First-principles data

[rev-vdW-DF2] VMoN2 (P-6m2), tantalum at the vanadium position (Ta_V), on 1 of 9 sublattice sites: N(E) within ~0.4 eV of E_F = 0.460 states/eV per atom
[MVS] Hf6NbSn2 (P31m): N(E) within ~0.4 eV of E_F = 0.599 states/eV per atom
[PBEsol] MnP-type PdSi (Pnma), Li substituting for Pd, 1 in 16: N(E) within ~0.4 eV of E_F = 0.280 states/eV per atom
[LDA] Mo3ReS6Se2 (Imm2), tantalum at the molybdenum position (Ta_Mo) (next to 6 S), on 1 of 6 sublattice sites: N(E) within ~0.4 eV of E_F = 0.170 states/eV per atom
[PBEsol] Ta4SiC2 (Cmcm), neutral vacant tantalum site (Vac_Ta) (4-fold site), calculated in a cell of 42 atoms: N(E) within ~0.4 eV of E_F = 0.355 states/eV per atom
[PBEsol] Sr2Au3Al4Sb (P-4m2): N(E) within ~0.4 eV of E_F = 0.422 states/eV per atom
[r²SCAN+rVV10] Mo4Ni3 (Cmmm), iron at the molybdenum position (Fe_Mo) (15-fold site), on 1 of 16 sublattice sites (remark: doubtful: the cells may be in different spin or electronic states, so their differences needn't come from the stated change): N(E) within ~0.4 eV of E_F = 0.951 states/eV per atom
[WC] Sc6Bi2SbSe3 (C2/m): N(E) within ~0.4 eV of E_F = 0.519 states/eV per atom
[r²SCAN+rVV10] Sr3Fe2CoO9 (P-3m1): N(E) within ~0.4 eV of E_F = 0.245 states/eV per atom, spin polarisation near the Fermi level = -33.78 %, max. atomic spin moment m_s = 3.039 μB
[HSE06] TaAl7 (Fm-3m): N(E) within ~0.4 eV of E_F = 0.520 states/eV per atom
[r²SCAN+SOC] BaSr2Cu (R3m), La substituting for Sr (site 2 of 2), 1 in 14: N(E) within ~0.4 eV of E_F = 1.044 states/eV per atom
[LDA] Si2GeSn (R-3m): N(E) within ~0.4 eV of E_F = 0.073 states/eV per atom